According to r2SCAN and HSE06, Rb2Co3S4 (Ibam) has a highest polar longitudinal frequency of 356 cm-1.

At the r²SCAN level, Hf2NiRuSb2 (No. 122) shows a highest polar longitudinal frequency of 254 cm-1.

According to r2SCAN and r2SCAN+rVV10, ε-GaTe has a highest polar longitudinal frequency of 203 cm-1.

At the r²SCAN level, Be2SeS (No. 115) shows a highest polar longitudinal frequency of 624 cm-1.

At the r²SCAN level, beta-AgVO3 (No. 8) shows a highest polar longitudinal frequency of 919 cm-1.

At the r2SCAN and r2SCAN+rVV10 level, ThSnI6 (No. 163) shows a highest polar longitudinal frequency of 161 cm-1.

According to r2SCAN and r2SCAN+rVV10, CsAuS (No. 63) has a highest polar longitudinal frequency of 340 cm-1.

According to r2SCAN and r2SCAN+rVV10, CaHI (No. 129) has a highest polar longitudinal frequency of 1062 cm-1.

According to r²SCAN, MoMn2P12 (C2/c) has a highest polar longitudinal frequency of 531 cm-1.

At the r²SCAN level, moganite (SiO2) (C2/c) shows a highest polar longitudinal frequency of 1255 cm-1.

According to r2SCAN+U and HSE06, La2FeAlO6 (R-3) has a highest polar longitudinal frequency of 706 cm-1.

At the r2SCAN and r2SCAN+rVV10 level, CdZn3Te4 (No. 215) shows a highest polar longitudinal frequency of 198 cm-1.